Computed values

| crystal | space group | system | method | result | measured |
|---|---|---|---|---|---|
| monoclinic O7P2V | P21 | - | r2SCAN+U | modulus of rigidity (G) 42 GPa; Young's modulus of elasticity 105 GPa | - |
| tetragonal AlCoSr | P4/nmm | - | r2SCAN | largest site-resolved magnetic moment 1.36 Bohr magnetons; μ_0M_s 0.00 T; absolute DOS spin polarization at EF 0.00 %; ferromagnetic stabilization energy relative to the lowest competing magnetic order -17 meV per magnetic atom | - |
| monoclinic AgHg2InS4 | Cm | - | r2SCAN+rVV10 | net magnetic moment μ 0.0 μB/atom | - |
| monoclinic GaH2NO | P2 | - | r2SCAN+rVV10 | mass density 4.02 g/cm3; cohesive energy Ec 4.02 eV per atom | - |
| triclinic Cu2HfI6 | P-1 | - | r2SCAN | ε∞ (r2SCAN) 5.45 | - |
| SrScGaGeO6 | P21/c | - | r2SCAN | mass density 4.73 g/cm3; E_hull (compound itself excluded from the hull) 1 meV/atom; cohesive energy Ec 5.73 eV per atom | - |
| monoclinic Cd4Ni3O10 | P21/c | - | r2SCAN | modulus of rigidity (G) 46 GPa; Young's modulus of elasticity 123 GPa | - |
| Y6Hf12Ga4N9 | C2/m | (001) surface | PBEsol | surface energy per unit area 1.3 J m⁻² | - |
| tetragonal GeS2 | I41/acd | gallium on the germanium site | r2SCAN, against HSE06's band edges | deepest defect transition level, from the nearer of the VBM and CBM 1.13 eV; acceptor ionization energy ΔEA from the valence band edge 1.13 eV | - |
| rhombohedral Ba3O12PbSn4 | R3m | - | DD-RSH-CAM with spin-orbit coupling | computed bandgap 3.8 eV | - |
| Cs3VMo2(SO4)6 | P-3 | gap: HSE06, wavelength: 589, thickness: 500 | r2SCAN+U with independent particles and HSE06's gap | linear absorption coefficient at a wavelength of 589 nm 0.00 per μm; theoretical maximum solar cell efficiency for a film 500 nm thick 3.6 %; high-frequency dielectric constant ε∞ in the independent-particle approximation 2.78 | - |
| tetragonal Au3InPt4 | P4/mmm | - | r2SCAN | bulk elastic modulus 197 GPa | - |
| orthorhombic BaGa3Ni5 | Pmm2 | - | r2SCAN | mean atomic volume 16 Å³/atom | - |
| Al4SiC4 | Pmmn | - | r2SCAN | mass density 3.05 g/cm3; E_hull (compound itself excluded from the hull) 49 meV/atom; cohesive energy Ec 5.69 eV per atom | Al4SiC4 (hexagonal, P63mc): density 3.03 g/cm³ |
| tetragonal ordered In0.5Al0.5Sb | P-4m2 | neutral vacant aluminum site | r2SCAN+rVV10 with the RPA's correction | RPA-corrected aluminum vacancy formation energy 3.41 eV | - |
| trigonal Al2K2O9Sb2 | P-3c1 | - | r2SCAN | net magnetic moment μ 0.0 μB/atom | - |
| Sc6Ga2N | Fm-3m | - | r2SCAN | ΔEf -0.8 eV per atom | - |
| rhombohedral Cr2CuN3 | R-3m | - | r2SCAN | mean atomic volume 10 Å³/atom | - |
| rhombohedral IMo3Te3 | R-3 | (2-1-13)-oriented surface | r2SCAN | surface energy per unit area 0.3 J m⁻² | - |
| tetragonal B12BeH12 | I4/mcm | - | r2SCAN | net magnetic moment μ 0.0 μB/atom | - |
| rhombohedral BaBi2CsNb3O12 | R32 | - | r2SCAN | mass density 5.54 g/cm3; E_hull (compound itself excluded from the hull) 73 meV/atom; cohesive energy Ec 5.66 eV per atom | - |
| monoclinic S17Se6Zn24 | Pm | - | r2SCANh | computed minimum vertical gap between the valence and conduction bands 2.86 eV; mass density 4.50 g/cm3; E_hull (compound itself excluded from the hull) 41 meV/atom | - |
| monoclinic SSn | P21/c | ISPIN = 1 | r2SCAN+rVV10 | ΔEf -0.5 eV per atom | SSn (Pnma): formation enthalpy -100 kJ/mol (298 K) |
| Cs2Ge2Se5 | P-43m | - | HSE06 with spin-orbit coupling | HSE06 band gap including spin-orbit coupling 2.80 eV; spin splitting at the top of the valence band with the HSE06 hybrid functional 1 meV; conduction-band-edge spin splitting calculated with HSE06 0.000 meV; CBM k-linear spin-splitting strength (HSE06+SOC) 0.00 eV Å; Rashba character of the spin texture around the conduction band minimum in HSE06 0.00 %; valley splitting energy at the top of the valence band with the HSE06 hybrid functional 0.000 meV | - |